Calculated properties

NiPtRh<sub>2</sub>O<sub>6</sub> (space group R3, No. 146) (temperature: 300) was studied in Boltzmann equation in r2SCAN+U, where its mean width of the phonons, as a share of their frequency, at 300 K by the Boltzmann equation in r2SCAN+U equals 0.55 % and its share of the lattice thermal conductivity that is tunnelling between modes at 300 K by the Boltzmann equation in r2SCAN+U equals 0.31 %.